Simulation summary

(10-10) intermetallic Pt<sub>5</sub>Al surface (No. 189), 4.1 Å film; HSE; work function 5.28 eV
(010) intermetallic TiAg<sub>2</sub>Cu<sub>3</sub>Al<sub>4</sub> surface (No. 8), 4.1 Å film; GGA-PBEsol; work function 4.40 eV
titanium silicide Ti<sub>8</sub>Si (No. 139), (100) face, 8.6 Å film; HSE; work function 3.65 eV
WMo9 (P4/mmm), (101) surface, 9.2 Å film; r²SCAN; work function 3.77 eV
SrSc2In3 (P4/mmm), (101) surface, 3.5 Å film; GGA-PBEsol; work function 3.40 eV
(110) C1 Si1 V3 surface (No. 63), 5.8 Å film; r²SCAN; work function 3.71 eV
molybdenum chromium carbide Mo<sub>3</sub>CrC<sub>4</sub> (No. 44), (100) face, 5.7 Å film; BLYP; work function 3.77 eV
CaCu2Al2 (I4/mmm), (100) surface, 6.2 Å film; LDA; work function 3.48 eV
(110) intermetallic Pd<sub>2</sub>ZnIn surface (No. 225), 6.7 Å film; r²SCAN; work function 4.59 eV
(100) intermetallic BaMgPt<sub>2</sub>Al surface (No. 119), 8.6 Å film; r²SCAN+SOC; work function 3.28 eV
potassium palladium selenide K<sub>2</sub>Pd<sub>3</sub>Se<sub>4</sub> (No. 69), (110) face, 10.9 Å film; GGA-PBEsol; work function 4.32 eV
(010) Al3 Co1 Cu2 Sc2 Zr1 surface (No. 38), 5.7 Å film; r²SCAN; work function 3.20 eV
(0001) intermetallic TiZn<sub>6</sub> surface (No. 166), 20.7 Å film; LDA; work function 2.98 eV
intermetallic Pd<sub>5</sub>Au<sub>7</sub>, (100) slab, about 13 Å thick ({10-12} on the underlying hexagonal axes), with Cd for the outermost Au; HSE; work function 4.72 eV
TiRhPtAu (I-4m2), (100) surface, 9.9 Å film; GGA-PBEsol; work function 4.68 eV
lanthanum bismuth telluride LaBiTe (No. 62), (100) face, 8.0 Å film; MS1; work function 4.46 eV